Relaxed structures from a DFT study of these cases:
- tetrakis(dimethylamido)hafnium adsorbed on a full inhibitor layer of (dimethylamino)dimethyl(octyl)silane (bound by SiMe2(nOct)(NMe2) → SiC12H28N* + ½ H2; 1.9 per nm²) on bare Ru(0001)
- the reaction Hf(NMe2)4 → C8H23HfN4* + H* (by C-H scission; Hf(NMe2)4 = tetrakis(dimethylamido)hafnium) at a full inhibitor layer of (dimethylamino)dimethyl(octyl)silane (bound by SiMe2(nOct)(NMe2) → SiC12H28N* + ½ H2; 1.9 per nm²) on bare Ru(0001)
- the reaction [C12H28NSi]* + Hf(NMe2)4 → NMe2* + [C12H28NSi]Hf(NMe2)3* (Hf(NMe2)4 = tetrakis(dimethylamido)hafnium) at a full inhibitor layer of (dimethylamino)dimethyl(octyl)silane (bound by SiMe2(nOct)(NMe2) → SiC12H28N* + ½ H2; 1.9 per nm²) on bare Ru(0001)
- the reaction Hf(NMe2)4 → Hf(NMe2)3* + NMe2* (Hf(NMe2)4 = tetrakis(dimethylamido)hafnium) at a full inhibitor layer of (dimethylamino)dimethyl(octyl)silane (bound by SiMe2(nOct)(NMe2) → SiC12H28N* + ½ H2; 1.9 per nm²) on bare Ru(0001)
- tetrakis(dimethylamido)hafnium adsorbed on a full inhibitor layer of (dimethylamino)dimethyl(octyl)silane (bound by SiMe2(nOct)(NMe2) → SiC12H28N* + ½ H2; 1.9 per nm²), less one molecule per cell, on bare Ru(0001)
- the reaction Hf(NMe2)4 → C8H23HfN4* + H* (by C-H scission; Hf(NMe2)4 = tetrakis(dimethylamido)hafnium) at a full inhibitor layer of (dimethylamino)dimethyl(octyl)silane (bound by SiMe2(nOct)(NMe2) → SiC12H28N* + ½ H2; 1.9 per nm²), less one molecule per cell, on bare Ru(0001)
- the reaction Hf(NMe2)4 → Hf(NMe2)3* + NMe2* (Hf(NMe2)4 = tetrakis(dimethylamido)hafnium) at a full inhibitor layer of (dimethylamino)dimethyl(octyl)silane (bound by SiMe2(nOct)(NMe2) → SiC12H28N* + ½ H2; 1.9 per nm²), less one molecule per cell, on bare Ru(0001)
- the reaction [C11H26NSi]* + Hf(NMe2)4 → NMe2* + [C11H26NSi]Hf(NMe2)3* (Hf(NMe2)4 = tetrakis(dimethylamido)hafnium) at a full inhibitor layer of (dimethylamino)dimethyl(octyl)silane (bound by SiMe2(nOct)(NMe2) → SiC12H28N* + ½ H2; 1.9 per nm²), less one molecule per cell, on bare Ru(0001)

They can include metastable forms and reference structures, such as a clean host or a free molecule. Learned potentials proposed many of the starting structures, and made any amorphous part.

A slab (C32H80HfN6Ru100Si2), relaxed in r2SCAN+rVV10 with the first 50 atoms held:
221
Lattice="13.485 0 0 -6.7425 11.6784 0 0 0 32.5" pbc="T T F"
Ru 0 1.557 6
Ru 2.697 1.557 6
Ru 5.394 1.557 6
Ru 8.091 1.557 6
Ru 10.788 1.557 6
Ru -1.349 3.893 6
Ru 1.348 3.893 6
Ru 4.045 3.893 6
Ru 6.742 3.893 6
Ru 9.439 3.893 6
Ru -2.697 6.229 6
Ru 0 6.229 6
Ru 2.697 6.229 6
Ru 5.394 6.229 6
Ru 8.091 6.229 6
Ru -4.046 8.564 6
Ru -1.349 8.564 6
Ru 1.348 8.564 6
Ru 4.045 8.564 6
Ru 6.742 8.564 6
Ru -5.394 10.9 6
Ru -2.697 10.9 6
Ru 0 10.9 6
Ru 2.697 10.9 6
Ru 5.394 10.9 6
Ru 1.348 0.779 8.126
Ru 4.045 0.779 8.126
Ru 6.742 0.779 8.126
Ru 9.439 0.779 8.126
Ru 12.136 0.779 8.126
Ru 0 3.114 8.126
Ru 2.697 3.114 8.126
Ru 5.394 3.114 8.126
Ru 8.091 3.114 8.126
Ru 10.788 3.114 8.126
Ru -1.349 5.45 8.126
Ru 1.348 5.45 8.126
Ru 4.045 5.45 8.126
Ru 6.742 5.45 8.126
Ru 9.439 5.45 8.126
Ru -2.697 7.786 8.126
Ru 0 7.786 8.126
Ru 2.697 7.786 8.126
Ru 5.394 7.786 8.126
Ru 8.091 7.786 8.126
Ru -4.046 10.121 8.126
Ru -1.349 10.121 8.126
Ru 1.348 10.121 8.126
Ru 4.045 10.121 8.126
Ru 6.742 10.121 8.126
Ru 2.693 1.546 10.226
Ru 5.384 1.545 10.23
Ru -0.005 1.562 10.248
Ru 8.101 1.553 10.248
Ru 10.786 1.552 10.237
Ru -1.341 3.898 10.243
Ru 4.038 3.897 10.241
Ru 6.746 3.887 10.238
Ru -2.696 6.233 10.249
Ru 2.702 6.221 10.202
Ru 5.404 6.215 10.246
Ru 1.345 8.562 10.246
Ru 6.748 8.57 10.245
Ru 1.343 3.912 10.27
Ru 9.431 3.895 10.26
Ru 0.015 6.22 10.262
Ru 8.082 6.22 10.264
Ru -4.028 8.574 10.252
Ru -1.349 8.57 10.256
Ru 4.055 8.568 10.279
Ru -5.397 10.901 10.253
Ru -2.688 10.9 10.256
Ru 0.003 10.903 10.262
Ru 2.701 10.9 10.252
Ru 5.398 10.896 10.26
Ru 12.124 0.742 12.283
Ru 1.356 0.757 12.274
Ru 4.087 0.8 12.341
Ru 6.735 0.816 12.311
Ru 9.459 0.781 12.295
Ru 2.715 3.094 12.273
Ru 5.351 3.134 12.299
Ru 8.122 3.115 12.312
Ru 10.763 3.107 12.277
Ru 4.063 5.405 12.337
Ru 9.466 5.439 12.314
Ru -1.374 5.467 12.319
Ru -2.683 7.766 12.281
Ru -0.018 7.782 12.285
Ru 2.7 7.811 12.327
Ru 5.428 7.791 12.342
Ru 8.133 7.81 12.295
Ru -4.047 10.142 12.292
Ru 1.377 10.126 12.288
Ru 4.053 10.147 12.311
Ru 6.73 10.138 12.292
Ru -0.003 3.07 12.364
Ru 6.712 5.497 12.439
Ru -1.314 10.088 12.382
Ru 1.296 5.438 12.545
H 8.107 4.707 13.366
C 2.783 6.214 13.703
H 2.739 7.432 14.027
C 5.223 1.158 14.141
H 6.36 1.001 14.224
H 5.432 7.356 14.23
H 8.577 7.605 14.18
C 6.081 6.39 14.345
N 0.028 2.927 14.546
H 1.012 1.075 14.609
H 5.093 2.159 14.59
Si 0.311 4.749 14.626
H 0.873 9.363 14.574
H -4.362 10.481 14.552
H 2.098 2.491 14.691
H 5.36 5.661 14.734
H 3.077 5.89 14.704
N -1.122 10.052 14.731
H 12.178 1.331 14.797
H 11.407 2.936 14.765
H -2.178 5.544 14.776
H -0.984 7.969 14.796
H 7.242 8.703 14.802
H -2.642 8.572 14.853
H 0.723 11.103 14.914
C 1.13 2.096 15.017
C 7.848 7.817 15.046
C -1.201 2.379 15.11
H 9.026 2.646 15.102
H 7.427 3.365 15.068
C 0.296 10.124 15.129
C -1.624 8.756 15.205
N 7.059 6.668 15.337
H 2.955 10.716 15.316
Si -2.089 11.472 15.289
H 10.24 0.692 15.358
C -1.304 5.388 15.42
C -3.848 10.863 15.447
C 8.188 2.959 15.744
H 5.352 10.664 15.818
H -4.476 11.659 15.848
H 2.41 4.407 15.934
H -1.073 6.337 15.904
H 1.759 7.016 15.93
H 8.536 8.069 15.858
C 3.368 11.481 15.976
H 1.127 2.022 16.116
H 7.775 2.052 16.214
H -1.172 2.404 16.211
H -1.594 4.687 16.21
C 1.442 4.872 16.16
H 0.419 9.901 16.198
H -3.838 10.067 16.199
H -1.598 8.689 16.306
H 4.528 8.156 16.355
H 2.942 8.897 16.433
C 4.669 11.009 16.607
H 9.366 0.036 16.747
N 8.576 3.938 16.729
C 1.683 6.275 16.732
H 5.671 3.655 16.796
H 0.99 4.24 16.939
H 4.692 1.452 16.997
H 3.772 5.883 16.99
C 3.814 8.634 17.041
H 11.909 0.169 17.107
C 4.927 0.381 17.085
Hf 7.655 5.696 17.095
H 7.099 0.166 17.215
H 10.43 3.104 17.337
H 0.818 6.578 17.331
C 2.949 6.295 17.587
C 4.437 9.896 17.625
C 9.452 3.395 17.747
H -2.637 11.647 17.686
C 5.455 3.879 17.849
C 6.228 0.198 17.875
H 4.362 3.932 17.942
C 3.404 7.645 18.123
H 6.987 8.057 18.13
H -5.047 9.063 18.101
H 5.383 9.636 18.115
H -0.873 9.767 18.147
H 9.017 2.501 18.221
N 8.792 6.966 18.179
N 6.094 5.112 18.267
H -2.751 6.186 18.293
H -2.832 7.952 18.271
H 5.801 3.023 18.445
H 2.805 5.597 18.422
H 3.784 10.281 18.42
H 6.397 1.056 18.534
H 9.637 4.131 18.539
C 8.012 8.14 18.523
C -3.331 7.042 18.643
H 1.503 10.039 18.585
H 2.621 8.094 18.743
C -0.544 10.626 18.746
H 4.26 7.484 18.788
H 0.409 7.763 18.897
H 0.107 5.247 19.193
C 0.804 10.323 19.382
H -1.307 10.757 19.524
H 7.924 8.276 19.611
C 5.808 5.407 19.652
H -3.273 7.072 19.741
H 4.729 5.525 19.828
H 1.207 11.242 19.824
C 0.124 7.928 19.942
H -0.966 8.033 19.941
H 6.301 6.33 19.964
C -0.146 5.423 20.243
H 6.154 4.6 20.318
H -1.234 5.486 20.314
C 0.771 9.22 20.437
H 1.605 6.587 20.717
H 0.175 4.549 20.813
C 0.515 6.698 20.752
H 1.797 9.009 20.759
H 0.241 9.576 21.328
H 0.259 6.857 21.806

A slab (C32H80HfN6Ru100Si2), relaxed in r2SCAN+rVV10 with the first 50 atoms held:
221
Lattice="13.485 0 0 -6.7425 11.6784 0 0 0 32.5" pbc="T T F"
Ru 0 1.557 6
Ru 2.697 1.557 6
Ru 5.394 1.557 6
Ru 8.091 1.557 6
Ru 10.788 1.557 6
Ru -1.349 3.893 6
Ru 1.348 3.893 6
Ru 4.045 3.893 6
Ru 6.742 3.893 6
Ru 9.439 3.893 6
Ru -2.697 6.229 6
Ru 0 6.229 6
Ru 2.697 6.229 6
Ru 5.394 6.229 6
Ru 8.091 6.229 6
Ru -4.046 8.564 6
Ru -1.349 8.564 6
Ru 1.348 8.564 6
Ru 4.045 8.564 6
Ru 6.742 8.564 6
Ru -5.394 10.9 6
Ru -2.697 10.9 6
Ru 0 10.9 6
Ru 2.697 10.9 6
Ru 5.394 10.9 6
Ru 1.348 0.779 8.126
Ru 4.045 0.779 8.126
Ru 6.742 0.779 8.126
Ru 9.439 0.779 8.126
Ru 12.136 0.779 8.126
Ru 0 3.114 8.126
Ru 2.697 3.114 8.126
Ru 5.394 3.114 8.126
Ru 8.091 3.114 8.126
Ru 10.788 3.114 8.126
Ru -1.349 5.45 8.126
Ru 1.348 5.45 8.126
Ru 4.045 5.45 8.126
Ru 6.742 5.45 8.126
Ru 9.439 5.45 8.126
Ru -2.697 7.786 8.126
Ru 0 7.786 8.126
Ru 2.697 7.786 8.126
Ru 5.394 7.786 8.126
Ru 8.091 7.786 8.126
Ru -4.046 10.121 8.126
Ru -1.349 10.121 8.126
Ru 1.348 10.121 8.126
Ru 4.045 10.121 8.126
Ru 6.742 10.121 8.126
Ru 8.11 1.549 10.24
Ru 10.787 1.533 10.245
Ru -1.328 3.903 10.246
Ru 4.044 3.892 10.246
Ru 6.74 3.902 10.232
Ru 9.427 3.885 10.244
Ru 2.693 6.242 10.198
Ru 8.092 6.226 10.241
Ru -4.046 8.56 10.249
Ru -1.349 8.569 10.247
Ru 1.351 8.564 10.244
Ru 4.044 8.572 10.247
Ru 6.754 8.562 10.235
Ru -0.008 1.563 10.267
Ru 2.696 1.55 10.252
Ru 5.387 1.551 10.252
Ru 1.356 3.914 10.269
Ru -2.696 6.218 10.257
Ru 0.014 6.224 10.251
Ru 5.403 6.229 10.261
Ru -5.391 10.902 10.262
Ru -2.693 10.89 10.258
Ru -0.01 10.895 10.269
Ru 2.705 10.921 10.268
Ru 5.381 10.907 10.25
Ru 12.112 0.734 12.321
Ru 1.328 0.767 12.283
Ru 6.732 0.767 12.274
Ru 2.741 3.085 12.289
Ru 5.405 3.135 12.27
Ru 8.078 3.062 12.309
Ru 10.814 3.129 12.252
Ru -1.351 5.448 12.286
Ru 4.089 5.448 12.304
Ru 6.769 5.436 12.299
Ru 9.435 5.459 12.287
Ru -2.699 7.734 12.289
Ru 8.104 7.744 12.279
Ru 0.01 7.784 12.275
Ru 5.442 7.797 12.29
Ru -4.084 10.108 12.289
Ru 1.38 10.102 12.305
Ru 6.724 10.119 12.289
Ru 4.053 0.763 12.351
Ru 0.01 3.104 12.375
Ru 2.713 7.859 12.362
Ru -1.367 10.054 12.386
Ru 4.011 10.138 12.363
Ru 1.341 5.444 12.503
Ru 9.489 0.842 12.599
C 2.746 6.347 13.712
H 3.796 5.74 13.992
N 8.586 2.143 14.106
H 6.947 0.767 14.275
H 6.783 9.554 14.268
H 9.835 3.815 14.433
C 4.186 0.834 14.488
H 1.506 1.466 14.497
H -2.96 8.101 14.464
H 5.679 8.143 14.481
H -4.604 9.68 14.531
N 0.112 3.049 14.579
H 3.423 3.383 14.603
H -1.245 7.588 14.621
H 0.52 9.169 14.647
Si 1.221 4.52 14.681
H 2.583 6.664 14.743
N -1.521 9.68 14.657
H 3.309 1.369 14.849
H 5.029 1.451 14.799
H -0.157 0.992 14.894
C 7.567 1.46 14.88
H 11.612 2.494 14.858
H -1.593 4.25 14.854
C 9.203 3.126 15
C -1.992 8.317 14.956
C 6.258 8.937 15.027
C 0.606 1.761 15.056
C -1.199 3.287 15.183
H 3.203 8.442 15.212
C -0.175 9.778 15.237
H 0.181 10.798 15.227
Hf 3.923 10.987 15.307
H 6.892 2.171 15.368
H 5.502 3.742 15.39
C 2.822 3.795 15.433
Si -2.603 10.93 15.395
H 8.412 3.727 15.46
C -4.303 10.177 15.468
H 8.013 0.809 15.649
H 7.123 5.604 15.61
H 7.055 8.413 15.565
H -5.066 10.931 15.679
H 9.799 2.658 15.78
H 3.971 5.612 15.911
H -0.447 5.988 15.94
N 5.452 9.748 15.878
H 2.536 2.924 16.032
H 1.656 8.132 15.984
H -2.146 8.167 16.036
H 0.862 1.789 16.122
C 0.507 5.5 16.139
C 2.633 8.602 16.136
H 9.558 5.887 16.219
H -1.148 3.274 16.279
C 3.791 4.61 16.308
H -4.353 9.414 16.252
H -0.176 9.413 16.27
C 5.125 3.867 16.417
N 2.509 10.019 16.412
H 1.217 6.263 16.46
H 5.951 6.521 16.515
C 6.77 5.806 16.633
N 11.08 0.657 16.836
H 4.927 2.858 16.797
H 13.116 0.127 17.037
H 0.374 4.821 16.989
H 3.141 8.064 16.951
H 5.592 0.115 17.208
H 3.166 1.124 17.191
H 9.121 1.378 17.247
H 7.993 7.503 17.186
C -2.09 11.225 17.193
C 6.21 4.533 17.257
H 3.355 4.754 17.305
C 9.26 5.79 17.271
C 5.536 9.317 17.269
H 7.024 3.813 17.418
H 5.327 8.248 17.383
H 9.194 4.715 17.472
C 7.893 6.444 17.452
C 12.346 0.693 17.554
C 10.128 1.382 17.661
H -0.784 1.726 17.683
H 6.541 9.496 17.675
C 1.911 10.241 17.71
H 10.426 2.436 17.785
H -1.899 10.301 17.752
H 1.462 11.232 17.787
C 3.552 0.365 17.885
H 1.114 9.512 17.902
H 4.823 9.863 17.886
H -2.173 5.993 17.979
H -3.11 7.49 18.029
H -4.045 11.394 18.112
C -3.165 6.406 18.174
H 5.818 4.769 18.254
H 7.617 6.431 18.515
H 2.639 10.137 18.53
H 12.233 0.277 18.567
H 10.075 0.948 18.671
H 4.847 1.727 18.905
H 2.459 2.582 18.948
C 3.989 1.091 19.151
H -3.4 6.235 19.228
C 2.864 1.936 19.74
H 3.843 4.473 19.688
H 4.344 0.369 19.897
H 2.043 1.273 20.039
H 5.194 3.48 20.192
H 5.142 6.55 20.398
C 4.252 3.917 20.542
C 3.274 2.812 20.922
H 6.487 5.546 20.934
C 5.534 5.98 21.246
H 2.377 3.269 21.356
H 3.712 2.188 21.71
C 4.554 4.894 21.67
H 3.619 5.35 22.013
H 5.737 6.684 22.055
H 4.958 4.345 22.528

A slab (C32H80HfN6Ru100Si2), relaxed in r2SCAN+rVV10 with the first 50 atoms held:
221
Lattice="13.485 0 0 -6.7425 11.6784 0 0 0 32.5" pbc="T T F"
Ru 0 1.557 6
Ru 2.697 1.557 6
Ru 5.394 1.557 6
Ru 8.091 1.557 6
Ru 10.788 1.557 6
Ru -1.349 3.893 6
Ru 1.348 3.893 6
Ru 4.045 3.893 6
Ru 6.742 3.893 6
Ru 9.439 3.893 6
Ru -2.697 6.229 6
Ru 0 6.229 6
Ru 2.697 6.229 6
Ru 5.394 6.229 6
Ru 8.091 6.229 6
Ru -4.046 8.564 6
Ru -1.349 8.564 6
Ru 1.348 8.564 6
Ru 4.045 8.564 6
Ru 6.742 8.564 6
Ru -5.394 10.9 6
Ru -2.697 10.9 6
Ru 0 10.9 6
Ru 2.697 10.9 6
Ru 5.394 10.9 6
Ru 1.348 0.779 8.126
Ru 4.045 0.779 8.126
Ru 6.742 0.779 8.126
Ru 9.439 0.779 8.126
Ru 12.136 0.779 8.126
Ru 0 3.114 8.126
Ru 2.697 3.114 8.126
Ru 5.394 3.114 8.126
Ru 8.091 3.114 8.126
Ru 10.788 3.114 8.126
Ru -1.349 5.45 8.126
Ru 1.348 5.45 8.126
Ru 4.045 5.45 8.126
Ru 6.742 5.45 8.126
Ru 9.439 5.45 8.126
Ru -2.697 7.786 8.126
Ru 0 7.786 8.126
Ru 2.697 7.786 8.126
Ru 5.394 7.786 8.126
Ru 8.091 7.786 8.126
Ru -4.046 10.121 8.126
Ru -1.349 10.121 8.126
Ru 1.348 10.121 8.126
Ru 4.045 10.121 8.126
Ru 6.742 10.121 8.126
Ru -0.007 1.552 10.248
Ru 5.388 1.562 10.2
Ru 10.79 1.554 10.246
Ru 1.343 3.897 10.232
Ru 6.739 3.886 10.244
Ru 9.437 3.894 10.246
Ru 2.697 6.229 10.229
Ru 5.39 6.235 10.248
Ru 1.365 8.563 10.241
Ru 4.061 8.569 10.204
Ru 6.747 8.56 10.24
Ru 2.701 10.893 10.249
Ru 2.718 1.552 10.265
Ru 8.092 1.555 10.253
Ru -1.342 3.895 10.256
Ru 4.019 3.887 10.252
Ru -2.703 6.231 10.269
Ru 0.003 6.208 10.264
Ru 8.089 6.23 10.251
Ru -4.046 8.565 10.268
Ru -1.357 8.567 10.251
Ru -5.394 10.904 10.259
Ru -2.694 10.918 10.291
Ru -0.017 10.903 10.261
Ru 5.39 10.898 10.256
Ru 12.115 0.727 12.286
Ru 1.343 0.76 12.286
Ru 6.773 0.795 12.311
Ru 9.453 0.761 12.299
Ru -0.001 3.046 12.338
Ru 2.693 3.145 12.297
Ru 8.128 3.138 12.297
Ru 10.74 3.1 12.272
Ru 5.385 3.217 12.349
Ru 4.085 5.418 12.306
Ru 6.724 5.444 12.301
Ru 9.386 5.453 12.3
Ru -2.735 7.766 12.289
Ru 0.039 7.788 12.287
Ru 2.669 7.776 12.333
Ru 5.384 7.786 12.292
Ru 8.073 7.755 12.297
Ru 4.029 10.101 12.3
Ru 6.709 10.105 12.288
Ru 1.376 10.156 12.285
Ru -1.404 5.438 12.365
Ru -4.087 10.104 12.356
Ru -1.34 10.059 12.379
Ru 4.036 0.769 12.53
Ru 1.339 5.445 12.515
C 5.418 1.745 13.724
C 1.501 7.052 13.826
H 6.459 1.211 14.03
H 0.478 7.553 14.099
H -2.223 5.678 14.183
H -4.828 9.598 14.327
N -0.045 2.876 14.506
Si 0.283 4.684 14.516
H 1.011 1.057 14.559
N -1.395 9.96 14.58
Si -2.742 11.241 14.594
H 5.204 2.161 14.713
H 11.315 2.811 14.653
H -2.687 8.262 14.66
H 12.14 1.248 14.782
H 2.022 2.516 14.752
H 1.988 7.062 14.805
H 9.389 1.237 14.881
C -1.44 5.368 14.934
H 0.656 9.566 14.908
H 0.237 11.275 14.918
C 1.057 2.07 15.005
C -1.28 2.314 15.054
H 7.897 3.323 15.056
H -0.992 7.984 15.101
C -4.311 10.256 15.064
C -1.813 8.69 15.171
C -0.107 10.291 15.218
H -5.07 10.974 15.378
H -1.972 4.638 15.547
H -1.307 6.261 15.536
H 2.322 5.135 15.881
H -4.09 9.597 15.911
C 9.318 1.157 15.985
H 0.989 1.952 16.094
C 7.84 3.048 16.126
C 1.27 4.961 16.139
H 8.51 0.44 16.193
H 5.484 0.679 16.246
H -1.302 2.395 16.152
H -2.061 8.822 16.235
C 4.45 0.32 16.291
H 10.255 0.727 16.346
H 3.448 2.235 16.255
H 6.973 2.38 16.253
H 9.171 5.854 16.293
H -0.194 10.25 16.312
H 0.562 6.994 16.476
N 9.063 2.433 16.6
H 1.255 4.029 16.714
H 7.619 3.973 16.68
C 3.602 1.398 16.945
H -3.05 6.942 16.872
H -2.262 11.125 16.958
C 0.755 6.081 17.05
H 2.605 1.003 17.179
C 9.587 6.32 17.19
H -0.219 5.789 17.464
H 8.827 6.997 17.608
H 2.554 6.994 17.8
H 5.193 2.417 17.938
H 2.92 3.631 18.137
C 4.238 1.956 18.214
H 0.169 2.478 18.218
N 10.008 5.326 18.152
C 1.707 6.421 18.197
H -0.51 8.185 18.227
H 12.198 0.43 18.323
Hf 9.803 3.307 18.264
H 4.815 5.123 18.374
H 0.974 9.109 18.359
H -2.575 9.1 18.489
H -0.553 4.042 18.629
H 2.129 5.496 18.6
H 7.75 1.089 18.695
N 11.595 2.428 18.694
H 6.484 7.077 18.669
H 10.543 0.615 18.919
H 4.483 1.141 18.904
C -0.569 2.977 18.869
C 3.346 2.977 18.907
C 0.298 8.448 18.919
H -0.822 10.906 18.912
C 11.56 1.013 19.007
H -3.302 10.605 19.05
H 6.036 4.096 19.103
H -1.997 6.54 19.058
C 5.16 4.713 19.333
C -2.874 5.931 19.324
C 1.04 7.184 19.338
C -2.628 9.794 19.334
H 2.497 2.46 19.37
H 7.609 5.964 19.442
C 6.765 6.634 19.628
C 7.703 1.544 19.69
N 8.495 2.754 19.744
C -1.251 10.317 19.731
H 0.327 6.516 19.838
H 6.643 1.745 19.908
H -0.204 2.856 19.902
C 4.051 3.853 19.938
H -3.576 6.584 19.864
H 11.905 0.811 20.032
H -2.526 5.163 20.029
H 1.792 7.442 20.093
C -0.274 9.206 20.114
C 5.599 5.863 20.229
H -3.088 9.255 20.165
H 7.107 7.441 20.28
H 8.042 0.791 20.422
H 3.311 4.51 20.41
H 4.75 6.535 20.399
H -1.365 11.01 20.571
H 4.464 3.234 20.744
H 0.555 9.623 20.695
H -0.784 8.496 20.779
C 8.36 3.402 21.029
H 8.925 4.337 21.063
H 7.31 3.647 21.249
H 5.88 5.472 21.214
H 8.72 2.763 21.852
